Simulation summary

Formula	Space group	Case	Functional	Remark	Result
BN (boron nitride)	F$\bar{4}$3m, No. 216	C at the N position next to a missing N atom ($\mathrm{C_{N}}$–$\mathrm{v_{N}}$), charge -1, spin 1/2, about Cs symmetry, nucleus: B with 4 N at 1.54 to 1.57 Å, 5.16 Å from the atom with the most spin, mean of 2 alike	r2SCAN on HSE06 geometries	-	e²qQ/h for ¹¹B -0.31 MHz; Voronoi spin population of the atom 0.009 electrons
hydroxylated β-Ga2O3(010), with 5.8 terminal OH and 5.8 bridging OH per nm²	-	reaction O-GaEt2* + OH → O-GaEt(OH)* + Et (ligand's substitution by a radical; following O-H* + GaEt3 → O-GaEt2* + C2H6; the grafted Ga is bonded to one O and one OH of the surface), 1.37 nm² cell	r2SCAN+rVV10	not checked against measurements	energy of reaction between isolated reactants and isolated products -1.97 eV; reaction energy at the most stable site found, from separated reactants to separated products -2.57 eV; energy of reaction from isolated reactants to adsorbed products, before any product desorbs -2.35 eV; energy cost of desorbing the gaseous product from the surface 0.38 eV